At the r2SCAN meta-GGA level, Ba₂Nb₂O₇ in C2/m (under 12 GPa) shows a lowest ω_opt(Γ) (< 0 if imaginary) of 29.80 cm⁻¹.
According to r2SCAN meta-GGA, Co4Al3Sn in P4/mmm has a lowest ω_opt(Γ) (< 0 if imaginary) of 91.42 cm⁻¹.
At the DFT-LDA level, hexagonal diamond Si in P6₃/mmc (under uniaxial strain of +0.5% in the [0001] direction) shows a lowest ω_opt(Γ) (< 0 if imaginary) of 97.41 cm⁻¹.
At the SevenNet-l3i5 (machine-learned potential) level, Ti₄Nb₇Mo in I4/mmm shows a lowest ω_opt(Γ) (< 0 if imaginary) of 60.61 cm⁻¹.
At the HSE12s+SOC level, B19 TiPt in Pmma (+4.5% uniaxial strain along [001]) shows a lowest ω_opt(Γ) (< 0 if imaginary) of 67.40 cm⁻¹.
At the HSE06 hybrid DFT level, Sc₃S₂ in R3̄m (shear strain of +2.25% between the [112̄0] and [0001] directions) shows a lowest ω_opt(Γ) (< 0 if imaginary) of 135.2 cm⁻¹.
According to DFT (PBEsol), Sr₄ZnIn in P4/mmm (under uniaxial strain of +1.2% in the [001] direction) has a lowest ω_opt(Γ) (< 0 if imaginary) of 34.11 cm⁻¹.
At the GFN1-xTB (tight binding) level, In₃BP₃As in Cm shows a lowest ω_opt(Γ) (< 0 if imaginary) of -123.3 cm⁻¹.